Computed values

[r2SCAN+rVV10 with HSE06 band edges] S3SeW2 (Pm), tungsten-site vanadium, 1b site (0.49, 0.5, 1.0), under growth conditions most favorable to the defect: defect formation energy at the valence band maximum (q = 0) = 0.44 eV, defect formation energy at the valence band maximum (q = -1) = 0.53 eV